Task: estimate the DFT (PBEsol) result for ordered ZnS$_{0.5}$Se$_{0.5}$ (P3m1) (+3% (0001) biaxial strain).
Answer: strain normal to the (0001) plane -1.859 %

Task: estimate the DFT (PBEsol) result for LiCd$_5$O$_3$F$_5$ (R3m) (+1% (0001) biaxial strain).
Answer: strain normal to the (0001) plane -1.103 %

Q: What does DFT (PBEsol) give for GaAlN2 (P3m1) (+0.8% biaxial strain in the (0001) plane)?
A: The strain normal to the (0001) plane is -0.421 %.

Task: estimate the PBE+D3(BJ) result for Janus SnSSe (-1% (0001) biaxial strain).
Answer: strain normal to the (0001) plane 0.925 %

Q: What does DFT (PBEsol) give for Ir5B4 (P63/mmc) (+1% biaxial strain in the (0001) plane)?
A: The strain normal to the (0001) plane is -1.539 %.

Task: estimate the DFT (PBE) result for ZrTi3N4 (R-3m) (+1.5% biaxial strain in the (0001) plane).
Answer: strain normal to the (0001) plane -1.095 %

Q: What does DFT (PBEsol) give for La$_2$TiFeO$_6$ (R-3) (-2% (0001) biaxial strain)?
A: The strain normal to the (0001) plane is 2.194 %.

Q: What does rev-vdW-DF2 give for GaBS$_2$ (P-6m2) (-1.2% (0001) biaxial strain)?
A: The strain normal to the (0001) plane is 0.403 %.

Q: What does DFT (PBEsol) give for ordered In$_{0.5}$Al$_{1.5}$O$_3$ (R3) (+1.2% (0001) biaxial strain)?
A: The strain normal to the (0001) plane is -0.740 %.

Task: estimate the PBE+D3(BJ) result for ordered W$_{0.5}$Mo$_{0.5}$S$_{1.75}$Se$_{0.25}$ (P3m1) (+1% (0001) biaxial strain).
Answer: strain normal to the (0001) plane -0.341 %

Q: What does r2SCAN meta-GGA give for CuPt-ordered GaAs$_{0.5}$Sb$_{0.5}$ (R3m) (-0.75% (0001) biaxial strain)?
A: The strain normal to the (0001) plane is 0.343 %.

Q: What does PBE+D3(BJ) give for Ga2SiTe (P3m1) (+1% biaxial strain in the (0001) plane)?
A: The strain normal to the (0001) plane is -0.322 %.